Computed values

Task: estimate the DFT (r2SCAN) result for the (11-20) surface of AsIRa2 (space group R-3m, rhombohedral) (7.4 Å thin film).
Answer: EA 2.3 eV

Task: estimate the r2SCAN+rVV10 result for the neutral sulfur vacancy in SSe3TaW (space group P-3m1, trigonal) (36 atoms per supercell).
Answer: average DOS within approximately ±0.4 eV of the Fermi level 0.356 states/eV per atom

Task: estimate the r2SCAN+rVV10 result for intermetallic CoAuIn3 (space group P3m1, trigonal).
Answer: E_f -0.1 eV per atom

Q: What does DFT (PBEsol) give for Ti2NiAs (titanium nickel arsenide) (space group P21/m, monoclinic)?
A: The volume per atom is 15 Å³/atom.

Q: What does DFT (r2SCAN) give for a two-dimensional crystal of ordered Ge0.4Si0.6C (remark: doubtful)?
A: The vacuum work function is 4.6 eV.

Task: estimate the r2SCAN+rVV10 result for a neutral Ni-on-Ti antisite in Sc2TiNi9 (space group P4/mmm) (48-atom cell, from the pure elements) (remark: doubtful: it includes the strain energy of another functional's geometry).
Answer: formation energy E_f 2.4 eV

Task: estimate the DFT (r2SCAN) result for the (010) surface of Pb4S4SeSn (space group Cm, monoclinic) (4.2 Å thin film).
Answer: ionization potential 4.9 eV

Q: What does MACE-MPA-0 (machine-learned potential) give for neutral interstitial antimony in MgLa2Ni3Sb4 (magnesium lanthanum nickel antimonide) (space group P-4m2, tetragonal) (pure-element reservoirs, 30-atom supercell)?
A: The formation energy E_f is 2.1 eV.

Task: estimate the DFT (LDA) result for the (001) surface of ZrPdIn2 (space group Cmcm) (13.9 Å film).
Answer: average DOS within approximately ±0.2 eV of the Fermi level 0.631 states/eV per atom

Q: What does DFT (r2SCAN) give for a neutral palladium-on-silicon antisite defect in HfPdSi (hafnium palladium silicide) (space group Pnma, orthorhombic) (pure-element reservoirs, 24-atom supercell)?
A: The formation energy E_f is 2.0 eV.

Task: estimate the DFT (PBEsol) result for rutile F2Ni (space group P42/mnm, tetragonal).
Answer: calculated widest band gap in the vicinity of the Fermi level 1.104 eV and calculated electronic gap between occupied and empty levels 1.104 eV
Experiment gives F2Ni (P42/mnm) a band gap of 9.0 eV.

Task: estimate the hybrid DFT (HSE06) result for the (110) surface of Ca2RuRhO6 (space group C2/m) (8.9 Å film).
Answer: largest single-site spin moment (m_max) 1.254 μB